DFT results

An O atom (bonded to 1 In, 1 Ga and 2 Zn; 2.87 Å from the defect) at an O vacancy holding two H (charge +2; as one H on metal and a hydroxyl; the missing O was bonded to 3 In and 1 Zn; nearest metals In at 2.1 Å, In at 2.1 Å, In at 2.6 Å, Zn at 2.7 Å and Ga at 3.2 Å) in amorphous InGaZnO4 generated with a cooling rate of 3 K/ps was studied in LAK on r2SCAN geometries (remark: such values missed their lab check; a learned potential made the glass), where its ¹⁷O quadrupolar coupling constant C_Q equals 2.73 MHz.